1. PdPtNi₄B₂ [Amm2]: hybrid DFT (HSE06) (remark: doubtful: it relaxed to a cell whose proportions differ from the given one's by over 8%) computed band gap 0.00 eV